First-principles data

- Si dangling bond with three Si back-bonds in the near-interface region of Si(001) covered by HfSiO4, 0.5 Å into the Si from interface 2, the lower (001) face of Si against HfSiO4, total charge 0, reaction: Si-F + H2O → Si-OH + HF: DFT-r2SCAN (remark: one path at one site in one model; an end point may not be fully relaxed; only H's modes are counted, with one too many at the saddle; not checked against measurements) zero-point energy contribution to the forward reaction barrier for hydrogen (¹H) -0.027 eV, zero-point energy correction to the forward activation energy, with deuterium -0.019 eV, zero-point contribution to the barrier of the back reaction with hydrogen 0.004 eV, zero-point correction to the reverse barrier with deuterium 0.003 eV, ZPE correction to the reaction energy (H) -0.032 eV, ZPE correction to ΔE_rxn with D in place of H -0.022 eV